r²SCAN+rVV10 run on oxygen-deficient Ga-doped rutile TiO2 (2 Ti-site Ga and 1 O vacancy in 8 f.u.), lowest arrangement found, (110) film clamped to the lattice of IrO2, space group P1, the ideal rutile cell's axes a ≤ b (remark: not checked against measurements; for one orientation of the dopants; the film keeps a shear from its dopants' order) finished: lattice constant a = 4.463 Å, lattice constant b = 4.488 Å, lattice constant c = 3.161 Å
DFT (r2SCAN) run on diffusion of the substitutional S–Al-vacancy pair along the Σ3 (111)[1-10] STGB of CsCl-type IrAl (remark: not checked against measurements) finished: migration barrier in the easiest direction minus the bulk's, plus the segregation energy = -0.86 eV
PBEsol on r²SCAN geometries run on clean Si(100)-p(2×2) with buckled dimers, one impact of a neutral 25 eV H atom, incident along the normal, on a line that passes 1.79 Å from Si at the top and 0.84 Å from Si 1.4 Å below the top, slab at 0 K, at the moment of the greatest force on the projectile (remark: not checked against measurements; the pseudopotentials make the closest collision's repulsion too low; one trajectory, not a mean) finished: potential energy (relative to the slab at rest and the projectile far away) = 20.35 eV
HSE06 on r²SCAN geometries run on non-crystalline InGaZnO4 formed by cooling at 3 kelvin per picosecond, In atom (neighbours O at 2.08, 2.12, 2.13, 2.15, 2.22 and 2.25 Å; nearest metal Ga at 2.93 Å; 6.33 Å from the defect) at an O vacancy holding one H (charge 0; as H on metal; the missing O was bonded to 1 In and 2 Ga; nearest metals Ga at 1.8 Å, Ga at 2.2 Å, In at 2.4 Å, In at 3.2 Å and In at 3.7 Å) (remark: not checked against measurements; a learned potential made the glass; it may ionize in a larger cell; this method's Ga and In couplings were 30 to 70% too small in two measured radicals; the isotropic part lacks core polarization; this form is never the stable one in HSE06) finished: isotropic ¹¹⁵In hyperfine coupling = 135 MHz, principal ¹¹⁵In hyperfine value (smallest in size) = 133 MHz, principal ¹¹⁵In hyperfine value (middle in size) = 134 MHz, principal ¹¹⁵In hyperfine value (largest in size) = 138 MHz
r²SCAN-D4//ωB97X-D3(BJ) run on gas-phase reaction between MoO2Cl2 and GeH2 yielding the insertion product MoO2(GeH2Cl)Cl (remark: the same calculation in ωB97M-V missed its lab check on transition metals' reaction enthalpies) finished: reaction enthalpy at 298 K = -138.4 kJ/mol
HSE06 on r²SCAN geometries run on amorphous mixed oxide of indium, gallium and zinc in the atomic proportions 2:1:2, O atom (neighbours Ga at 1.94 Å (which has 4 O), Zn at 2.05 Å (4 O), In at 2.11 Å (6 O); 2.52 Å from the defect) at an O vacancy holding one H (charge 0; as H on metal; the missing O was bonded to 2 In and 1 Ga; nearest metals Ga at 1.6 Å, In at 1.7 Å, Ga at 3.3 Å, In at 3.4 Å and Zn at 3.5 Å) (remark: a learned potential made the glass; it may ionize in a larger cell; this form is never the stable one in HSE06) finished: net s spin on the atom (in its PAW sphere) = 0.006 electrons, net p spin on the atom (in its PAW sphere) = 0.055 electrons
RPBE+D4 run on Ag diffusion in Cu (bulk) (remark: the same calculation in r2SCAN missed its lab check) finished: energy of the substitutional Ag above the most stable state of Ag there = 0.00 eV, energy of the pair of substitutional Ag and a vacancy on Cu sites above the most stable state of Ag there = 1.54 eV
transition-state theory on rev-vdW-DF2//r²SCAN+rVV10 run on silanol-terminated SiO2(101) in the α-cristobalite structure, αOH = 4.9 OH/nm² (single silanols only), reaction O-Hf(C5H5)(NMe2)2* + MeOH → O-Hf(C5H5)(NMe2)(OMe)* + HNMe2 (co-reactant's ligand exchange; following O-H* + HfCp(NMe2)3 → O-Hf(C5H5)(NMe2)2* + HNMe2; the grafted Hf is bonded to one O of the surface), 1.63 nm² cell (remark: r2SCAN+rVV10 missed its lab check on barriers; a higher saddle may lie on the way; a lower path may exist) finished: log10 of the rate of crossing the barrier in s⁻¹ (from the gas at 1 Torr, per free site, 100 °C) = 4.7, log10 of the rate of crossing the barrier in s⁻¹ (from the gas at 1 Torr, per free site, 200 °C) = 4.0, log10 of the rate of crossing the barrier in s⁻¹ (from the gas at 1 Torr, per free site, 300 °C) = 3.5, log10 of the rate of crossing the barrier in s⁻¹ (from the gas at 1 Torr, per free site, 400 °C) = 3.2, log10 of the rate constant of crossing the barrier in s⁻¹ (from the adsorbed state, 100 °C) = 6.9, log10 of the rate constant of crossing the barrier in s⁻¹ (from the adsorbed state, 200 °C) = 8.2
r²SCAN+rVV10 run on Ge(111), with one H on each top Ge atom, after replacing 4.8 H per nm² by F, removal of one surface atom as GeF2(g), 1.25 nm² cell (remark: not checked against measurements; an upper bound) finished: removal energy (at the easiest site found, with any ligands taken from the surface) = 3.44 eV
r²SCAN ΔSCF on r²SCAN+rVV10 geometries run on OH-terminated anatase TiO2(001) (4.7 terminal OH nm⁻²), surface Ti atom (bonded to 6 O; 1.4 Å below the adsorbate-free surface's top heavy atom) beside intact adsorbed HfI4, coverage 0.78 per nm² (remark: its lab check passed, but had no case like this; the real surface's full reconstruction is left out; less sure for a transition metal in a compound) finished: initial-state part of the Ti 2p3/2 shift (relative to the substrate's own line) = -0.76 eV
ωB97X-D3(BJ) run on product adduct in the gas-phase ligand-exchange reaction of IrCl3 with AlH(CH3)2 to give IrHCl2 and Al(CH3)2Cl, triplet finished: Cl-Al Mayer bond order (additional bond between the two reactants) = 0.94, total Hirshfeld charge on the first reactant's atoms = -0.25 e, net spin population on the first reactant's atoms = 1.91
hybrid DFT (HSE06) run on diffusion of the O vacancy along the Σ3 (112)[1-10] symmetric tilt grain boundary in rock-salt MgO, charge +2 (remark: the same calculation in r2SCAN missed its lab check; no finite-size charge correction) finished: migration barrier (along [1-10]) = 1.48 eV, migration barrier (along [11-1]) = 1.50 eV, migration barrier in the easiest direction minus the bulk's = -0.69 eV